DFT results

Q: What does DFT (r2SCAN) give for orthorhombic Y<sub>4</sub>GeO<sub>8</sub> in Pnma (at 300 kelvin)?
A: The frequency below which heat is carried in 100 nm grains (50%) is 87 cm-1 and the frequency below which heat is carried in 100 nm grains (90%) is 233 cm-1.

Task: estimate the DFT (r2SCAN) result for triclinic PbBiO(PO<sub>4</sub>) in P-1 (at 300 kelvin).
Answer: frequency below which heat is carried in 100 nm grains (50%) 37 cm-1 and frequency below which heat is carried in 100 nm grains (90%) 367 cm-1

Task: estimate the DFT (r2SCAN) result for orthorhombic SrV<sub>2</sub>O<sub>6</sub> in Pnma (at 600 kelvin).
Answer: frequency below which heat is carried in 100 nm grains (50%) 91 cm-1 and frequency below which heat is carried in 100 nm grains (90%) 613 cm-1

Task: estimate the DFT (r2SCAN) result for monoclinic AgScW<sub>2</sub>O<sub>8</sub> in C2/c (at 600 kelvin).
Answer: frequency below which heat is carried in 100 nm grains (50%) 62 cm-1 and frequency below which heat is carried in 100 nm grains (90%) 709 cm-1

Q: What does r2SCAN+rVV10 give for tetragonal CuAlBr<sub>4</sub> in P-42c (at 300 kelvin)?
A: The frequency below which heat is carried in 100 nm grains (50%) is 28 cm-1 and the frequency below which heat is carried in 100 nm grains (90%) is 60 cm-1.

Q: What does DFT (r2SCAN) give for tetragonal Ag<sub>6</sub>GeO<sub>4</sub>(SeO<sub>4</sub>) in I4<sub>1</sub>/amd (at 300 kelvin)?
A: The frequency below which heat is carried in 100 nm grains (50%) is 40 cm-1 and the frequency below which heat is carried in 100 nm grains (90%) is 207 cm-1.

Q: What does r2SCAN+rVV10 give for 4H-SnS<sub>2</sub> (at 600 kelvin)?
A: The frequency below which heat is carried in 100 nm grains (50%) is 67 cm-1 and the frequency below which heat is carried in 100 nm grains (90%) is 150 cm-1.

Q: What does DFT (r2SCAN) give for trigonal MgSnTeO<sub>6</sub> in P321 (at 300 kelvin)?
A: The frequency below which heat is carried in 100 nm grains (50%) is 76 cm-1 and the frequency below which heat is carried in 100 nm grains (90%) is 173 cm-1.

Task: estimate the DFT (r2SCAN) result for monoclinic LaEr<sub>3</sub>S<sub>6</sub> in P2<sub>1</sub>/m (at 300 kelvin).
Answer: frequency below which heat is carried in 100 nm grains (50%) 57 cm-1 and frequency below which heat is carried in 100 nm grains (90%) 114 cm-1

Task: estimate the DFT (r2SCAN) result for monoclinic Ga<sub>3</sub>SiCN<sub>3</sub> in Pm (at 600 kelvin).
Answer: frequency below which heat is carried in 100 nm grains (50%) 145 cm-1 and frequency below which heat is carried in 100 nm grains (90%) 305 cm-1

Q: What does DFT (r2SCAN) give for rhombohedral MgZn<sub>3</sub>(CO<sub>3</sub>)<sub>4</sub> in R-3 (at 600 kelvin)?
A: The frequency below which heat is carried in 100 nm grains (50%) is 93 cm-1 and the frequency below which heat is carried in 100 nm grains (90%) is 305 cm-1.

Task: estimate the r2SCAN+U result for hexagonal CoMn<sub>3</sub>O<sub>8</sub> in P6<sub>3</sub>mc (at 300 kelvin).
Answer: frequency below which heat is carried in 100 nm grains (50%) 124 cm-1 and frequency below which heat is carried in 100 nm grains (90%) 265 cm-1

Q: What does DFT (r2SCAN) give for fergusonite erbium niobate (at 600 K)?
A: The frequency below which heat is carried in 100 nm grains (50%) is 82 cm-1 and the frequency below which heat is carried in 100 nm grains (90%) is 410 cm-1.

Task: estimate the r2SCAN+rVV10 result for rhombohedral CdAlBiTe in R3m (at 600 kelvin).
Answer: frequency below which heat is carried in 100 nm grains (50%) 40 cm-1 and frequency below which heat is carried in 100 nm grains (90%) 83 cm-1

Q: What does DFT (r2SCAN) give for orthorhombic BaCu<sub>2</sub>O<sub>3</sub> in Cmmm (at 600 kelvin)?
A: The frequency below which heat is carried in 100 nm grains (50%) is 81 cm-1 and the frequency below which heat is carried in 100 nm grains (90%) is 264 cm-1.

Task: estimate the DFT (r2SCAN) result for monoclinic Sr<sub>2</sub>PtSnO<sub>6</sub> in P2<sub>1</sub>/c (at 600 kelvin).
Answer: frequency below which heat is carried in 100 nm grains (50%) 71 cm-1 and frequency below which heat is carried in 100 nm grains (90%) 559 cm-1

Q: What does r2SCAN+rVV10 give for CdGa4Sb4Se in R3m (at 300 K)?
A: The frequency below which heat is carried in 100 nm grains (50%) is 58 cm-1 and the frequency below which heat is carried in 100 nm grains (90%) is 108 cm-1.

Task: estimate the DFT (r2SCAN) result for MgZrPt2Bi2 in I-42d (at 600 K).
Answer: frequency below which heat is carried in 100 nm grains (50%) 43 cm-1 and frequency below which heat is carried in 100 nm grains (90%) 80 cm-1

Task: estimate the r2SCAN+rVV10 result for CaYAgSe3 in P21/m (at 300 K).
Answer: frequency below which heat is carried in 100 nm grains (50%) 42 cm-1 and frequency below which heat is carried in 100 nm grains (90%) 167 cm-1

Q: What does r2SCAN+rVV10 give for tetragonal MgIn<sub>2</sub>S<sub>4</sub> in I-42m (at 600 kelvin)?
A: The frequency below which heat is carried in 100 nm grains (50%) is 51 cm-1 and the frequency below which heat is carried in 100 nm grains (90%) is 84 cm-1.

Task: estimate the r2SCAN+rVV10 result for trigonal BaSr<sub>2</sub>S<sub>3</sub> in P-3m1 (at 300 kelvin).
Answer: frequency below which heat is carried in 100 nm grains (50%) 72 cm-1 and frequency below which heat is carried in 100 nm grains (90%) 146 cm-1

Q: What does DFT (r2SCAN) give for cubic CoAsS in P2<sub>1</sub>3 (at 600 kelvin)?
A: The frequency below which heat is carried in 100 nm grains (50%) is 117 cm-1 and the frequency below which heat is carried in 100 nm grains (90%) is 202 cm-1.

Q: What does r2SCAN+rVV10 give for rhombohedral CaLaAsTe in R3m (at 600 kelvin)?
A: The frequency below which heat is carried in 100 nm grains (50%) is 61 cm-1 and the frequency below which heat is carried in 100 nm grains (90%) is 110 cm-1.

Task: estimate the DFT (r2SCAN) result for alpha-LaB<sub>3</sub>O<sub>6</sub> (at 300 kelvin).
Answer: frequency below which heat is carried in 100 nm grains (50%) 111 cm-1 and frequency below which heat is carried in 100 nm grains (90%) 627 cm-1